formula, symmetry, case, theory, remark, result
alpha-gallium(III) fluoride, -, "substitutional cadmium impurity at the gallium site (CdGa), substitution level 1/8", mBJ, -, total spin magnetic moment of the cell 1 Bohr magnetons; maximum local spin moment 0.159 Bohr magnetons
Ga₃AlP₄, "Pmm2, orthorhombic", "neutral gallium self-interstitial (Gaᵢ), periodic cell with 32 atoms", PBEsol, doubtful, total spin magnetic moment of the cell 0.154 Bohr magnetons; maximum local spin moment 0.004 Bohr magnetons
CdZnS₂, "P3m1, trigonal", "substitutional nitrogen impurity at the sulfur site (NS) (next to 3 Cd and 1 Zn), 25% N-doped", PBEsol, "doubtful: the moment doesn't fit the electron count, so bands are partly filled on this k-mesh", total spin magnetic moment of the cell 0.695 Bohr magnetons; maximum local spin moment 0.370 Bohr magnetons
germanium(II) selenide, "Pnma, orthorhombic", "neutral germanium monovacancy (VGe), (100)-oriented, in-plane biaxial strain of +2%, supercell size 32 atoms", LDA, doubtful, total spin magnetic moment of the cell 0.001 Bohr magnetons
aluminum orthoniobate, "Cmmm, orthorhombic", "substitutional fluorine impurity at the oxygen site (FO) (next to 1 Al and 2 Nb), substitution level 1/16", LDA, -, total spin magnetic moment of the cell 0.969 Bohr magnetons; maximum local spin moment 0.152 Bohr magnetons
ScAlO3, R32, "P substituting for O (next to 2 Al and 2 Sc), 1 in 24", r2SCAN, -, total spin magnetic moment of the cell 1 Bohr magnetons; maximum local spin moment 0.337 Bohr magnetons
GaSBr, -, "substitutional arsenic impurity at the sulfur site (AsS) in a sheet, 12.5% As-doped", PBEsol+D3(BJ), doubtful, total spin magnetic moment of the cell 0.000 Bohr magnetons; maximum local spin moment 0.000 Bohr magnetons
Rh2S3, R-3c, "Mn substituting for Rh, 1 in 12", PBE, -, total spin magnetic moment of the cell 2 Bohr magnetons; maximum local spin moment 2.210 Bohr magnetons
YAl₅N₆, "P3m1, trigonal", "substitutional lead impurity at the aluminum site (PbAl) (site 2 of 5), substitution level 1/15", optB88-vdW, -, total spin magnetic moment of the cell 1 Bohr magnetons; maximum local spin moment 0.213 Bohr magnetons
In₂GaAlO₆, "P6̄m2, hexagonal", "substitutional lead impurity at the indium site (PbIn), substitution level 1/6", r2SCAN, -, total spin magnetic moment of the cell 0.960 Bohr magnetons; maximum local spin moment 0.252 Bohr magnetons
MnAlO₃, "P1̄, triclinic", "substitutional tin impurity at the manganese site (SnMn), substitution level 1/6", PBE, -, total spin magnetic moment of the cell 5 Bohr magnetons; maximum local spin moment 3.720 Bohr magnetons
boron nitride, "P6̄m2, hexagonal", "neutral nitrogen monovacancy (VN) (site 2 of 2), periodic cell with 48 atoms", LDA, "doubtful: the moment doesn't fit the electron count, so bands are partly filled on this k-mesh", total spin magnetic moment of the cell 0.756 Bohr magnetons; maximum local spin moment 0.031 Bohr magnetons
half-Heusler VFeSb, -, "neutral iron monovacancy (v_Fe), periodic cell with 24 atoms", PBE, -, total spin magnetic moment of the cell 2.006 Bohr magnetons; maximum local spin moment 0.794 Bohr magnetons
Ba2TiPbO6, P4mm, "neutral Ba vacancy, 30-atom cell", vdW-DF-C09, "doubtful: the moment doesn't fit the electron count, so bands are partly filled on this k-mesh", total spin magnetic moment of the cell 1.096 Bohr magnetons; maximum local spin moment 0.478 Bohr magnetons
Cd8S4Te3Se, P3m1, "P substituting for S (site 2 of 2), 25% P", RPBE, doubtful, total spin magnetic moment of the cell 0.019 Bohr magnetons; maximum local spin moment 0.003 Bohr magnetons
calcite-type gallium orthoborate, "R3̄c, rhombohedral", "neutral boron monovacancy (VB), periodic cell with 40 atoms", PBE, -, total spin magnetic moment of the cell 3 Bohr magnetons; maximum local spin moment 0.883 Bohr magnetons
GaAlO3, R32, "neutral Ga vacancy, 40-atom cell", LDA, -, total spin magnetic moment of the cell 3 Bohr magnetons; maximum local spin moment 0.282 Bohr magnetons
ScGa2AlN4, P-42m, "Pb substituting for Ga, 1 in 8", SCAN, -, total spin magnetic moment of the cell 0.926 Bohr magnetons; maximum local spin moment 0.145 Bohr magnetons
Ga8P7As, F-43m, "Si substituting for P (site 2 of 2), 7.14% Si", PBE, doubtful, total spin magnetic moment of the cell 0.211 Bohr magnetons; maximum local spin moment 0.034 Bohr magnetons
In₅Al₂As₅Sb₂, "R3m, rhombohedral", "substitutional silicon impurity at the aluminum site (SiAl) (next to 1 As and 3 Sb), 25% Si-doped", PBEsol, doubtful, total spin magnetic moment of the cell 0.257 Bohr magnetons; maximum local spin moment 0.053 Bohr magnetons
2H-tungsten(IV) selenide, "P6₃/mmc, hexagonal", "substitutional chlorine impurity at the selenium site (ClSe), +4.5% biaxial strain in the (0001) plane, 1/16 doping", PBE, doubtful, total spin magnetic moment of the cell 0.000 Bohr magnetons; maximum local spin moment 0.000 Bohr magnetons
sodium iodide, "Fm3̄m, cubic", "neutral iodine monovacancy (VI), periodic cell with 32 atoms", PBE+D3(BJ), -, total spin magnetic moment of the cell 1 Bohr magnetons; maximum local spin moment 0.022 Bohr magnetons
GeSiO₄, "Cmmm, orthorhombic", "neutral germanium monovacancy (VGe), periodic cell with 24 atoms", r2SCAN, -, total spin magnetic moment of the cell 3.985 Bohr magnetons; maximum local spin moment 0.583 Bohr magnetons
ilmenite CdSnO3, R-3, "neutral Sn vacancy, 30-atom cell", r2SCAN, -, total spin magnetic moment of the cell 4 Bohr magnetons; maximum local spin moment 0.518 Bohr magnetons
beta-Ga2O3, C2/m, "neutral Ga vacancy (4-fold site), 30-atom cell", PBE, -, total spin magnetic moment of the cell 3 Bohr magnetons; maximum local spin moment 0.432 Bohr magnetons
rock-salt MgS, Fm-3m, "As substituting for S, 12.5% As", vdW-DF-cx, doubtful, total spin magnetic moment of the cell 0.406 Bohr magnetons; maximum local spin moment 0.121 Bohr magnetons
Cd₂Hg₃Zn₃S₈, "P3m1, trigonal", "substitutional gold impurity at the zinc site (AuZn) (site 2 of 3), 16.7% Au-doped", PBE+D4, doubtful, total spin magnetic moment of the cell 0.000 Bohr magnetons; maximum local spin moment 0.000 Bohr magnetons
Hf₃ZrO₈, "P1, triclinic", "substitutional nitrogen impurity at the oxygen site (NO) (site 8 of 8), substitution level 1/16", r2SCAN, -, total spin magnetic moment of the cell 1 Bohr magnetons; maximum local spin moment 0.644 Bohr magnetons
nickel thiogallate, -, "substitutional manganese impurity at the gallium site (MnGa) in a sheet, substitution level 1/8", r2SCAN, not the ground state, total spin magnetic moment of the cell 12 Bohr magnetons; maximum local spin moment 4.262 Bohr magnetons
strontium nitride bromide, "R3̄m, rhombohedral", "substitutional carbon impurity at the nitrogen site (CN), substitution level 1/7", PBEsol+D3(BJ), -, total spin magnetic moment of the cell 0.999 Bohr magnetons; maximum local spin moment 0.314 Bohr magnetons
K₃ZnH₅, "I4/mcm, tetragonal", "neutral zinc monovacancy (VZn), periodic cell with 36 atoms", PBEsol, -, total spin magnetic moment of the cell 2 Bohr magnetons; maximum local spin moment 0.017 Bohr magnetons
cuprite dicopper oxide, -, "neutral oxygen self-interstitial (Oᵢ), periodic cell with 24 atoms", PBE, "doubtful: the moment doesn't fit the electron count, so bands are partly filled on this k-mesh", total spin magnetic moment of the cell 1.741 Bohr magnetons; maximum local spin moment 0.269 Bohr magnetons